Within HSE, a neutral vacant niobium site (next to 3 Nb, 12 V and 1 Zr) in V$_8$Nb$_3$Zr (space group P3m1) (pure-element reservoirs, 36-atom supercell) (remark: doubtful: it includes the strain energy of another functional's geometry) is found to have a defect formation energy of 5.61 eV.
A neutral vacant tin site in Sn$_2$In$_5$ (space group C2/m) (In-rich environment, 28 atoms per supercell) was studied in PET-OMat-S (machine-learned potential), where its defect formation energy equals 0.25 eV.
A neutral vacant hafnium site in ordered Hf$_{0.5}$Zr$_{0.5}$Zn (space group P4/mmm) (pure-element reservoirs, 32-atom supercell) was studied in GGA-PBEsol, where its defect formation energy equals 2.23 eV.
Within HSE, neutral interstitial hydrogen in BiCa$_4$Te$_2$I (space group I4/mmm) (pure-element reservoirs, 32-atom supercell) (remark: doubtful: it includes the strain energy of another functional's geometry) is found to have a defect formation energy of 1.54 eV.
Within GGA-PBEsol, a neutral vacant carbon site (next to 3 Si and 1 Sn) in ordered Sn$_{0.5}$Si$_{1.5}$GeC (space group P3m1) (pure-element reservoirs, 32-atom supercell) is found to have a defect formation energy of -0.14 eV.
Within r²SCAN+rVV10, a neutral vacant gallium site (site 1 of 3) in Al$_2$Ga$_5$As$_7$ (space group Imm2) (pure-element reservoirs, 28-atom supercell) is found to have a defect formation energy of 3.80 eV.
A neutral calcium-on-barium antisite (4-fold site) in MgCaBa$_3$ (space group Cmcm) (pure-element reservoirs, 30-atom supercell) was studied in SOGGA (remark: doubtful: it includes the strain energy of another functional's geometry), where its defect formation energy equals 0.18 eV.
Within PET-OMat-S (machine-learned potential), a neutral vacant gold site (site 3 of 3) in AlAu$_2$Pd$_3$ (space group C2/m) (pure-element reservoirs, 36-atom supercell) is found to have a defect formation energy of 1.08 eV.
A neutral vacant zinc site in Zn$_2$Pd$_9$V (space group P4/mmm) (pure-element reservoirs, 48-atom supercell) was studied in PET-OMat-S (machine-learned potential), where its defect formation energy equals 2.40 eV.
Within MS-B86bl, a neutral Sn interstitial in TaSn2S4Se2 (space group P-3m1) (36-atom cell, from the pure elements) (remark: doubtful: it includes the strain energy of another functional's geometry) is found to have a defect formation energy of 0.90 eV.
A neutral Ga interstitial in Ga2Al2P3As (space group Pm) (32-atom cell, from the pure elements) was studied in r²SCAN+D3(BJ)-ATM (remark: doubtful), where its defect formation energy equals 3.68 eV.
A neutral lanthanum-on-magnesium antisite in PdLaMg (space group P$\bar{6}$2m) (pure-element reservoirs, 27-atom supercell) was studied in TM (remark: doubtful: it includes the strain energy of another functional's geometry), where its defect formation energy equals 0.53 eV.